Calculated properties

Mn2Cu7P3 (P-3c1) / PBE / formation energy: -0.02 eV/atom
Ba2ZrTiSe6 (Pmm2) / PBE / formation energy: -1.50 eV/atom
TaVO5 (Pm) / rSCAN (remark: doubtful: it includes the strain energy of another functional's geometry) / formation energy: -2.66 eV/atom
MoVF6Cl2 (Fm-3m) / PBE (remark: not the ground state) / formation energy: -1.69 eV/atom